Simulation summary

Compound  Space group  System  Functional  Remark  Result
indium(I) sulfide (In2S)  Cmcm, No. 63  -4.5% equibiaxial strain in (001), other strain components zero  r²SCAN+D4+SOC  -  electronic density of states near the Fermi level (within about 0.2 eV) 0.207 states/eV per atom; strain energy Es 50.73 meV atom⁻¹; avg. in-plane stress (+ = tension) -8.564 GPa
Pt5Au4  I4/mmm  -  HSE  -  electronic density of states near the Fermi level (within about 0.4 eV) 0.508 states/eV per atom
In3Al2N3P2  R3m  -  GGA-PBEsol  -  heat of formation -0.26 eV/atom
ordered NbSe1.5Te0.5  P-6m2, No. 187  -  r²SCAN+D3(BJ)  -  C33 43.30 GPa; C44 7.43 GPa; VRH Poisson's ratio 0.311
TiMoCu  P4/nmm, No. 129  +1.5% equibiaxial strain in (100), other strain components zero  GGA-PBEsol  -  intrinsic resistivity at 300 K 13.7 uOhm cm
NiCu2  C2/m, No. 12  lattice parameters set to PtCu2 values  r²SCAN  -  min. optical phonon freq. at Γ (imag. as negative) 108.6 cm⁻¹
sodium hydrogen selenide (NaHSe)  P21/m, No. 11  -  GGA-PBEsol  without LO-TO splitting  highest optical phonon frequency at Γ 2206 cm⁻¹
Si2CSn  Fmm2, No. 42  -  PET-MAD-S 1.6 (machine-learned potential)  -  min. optical phonon freq. at Γ (imag. as negative) 153.8 cm⁻¹
Mg2CdZnS4  P-4m2, No. 115  -  r²SCAN+D4  -  average electron effective mass 0.24 m_e
Ca2MgAsClI2  Pm, No. 6  -  GGA-PBEsol  -  volume per atom 35.8 Å3/atom
BaPBiO6  P312  on the lattice of BaVBiO6  r²SCAN+D3(BJ)-ATM  doubtful  static dielectric constant 14.5
KGaO2  I-42d  -  GGA-PBEsol  -  static dielectric constant 9.0
NdInOSe2  P4/nmm, No. 129  under 4.5 GPa pressure  PBEsol+SOC  -  electronic density of states near the Fermi level (within about 0.2 eV) 1.188 states/eV per atom; maximum atom-resolved spin moment 2.715 μB; maximum absolute site-resolved orbital moment m_orb 2.092 μB
NiTa7  P4/mmm, No. 123  -  HSE  -  min. optical phonon freq. at Γ (imag. as negative) 92.85 cm⁻¹
Sr2ZrSnO6  Pm  -  r²SCAN  -  volume per atom 18.4 Å3/atom
LaHBrI  R3m, No. 160  under 1 GPa pressure  r²SCAN+D3(BJ)  without LO-TO splitting  highest optical phonon frequency at Γ 971 cm⁻¹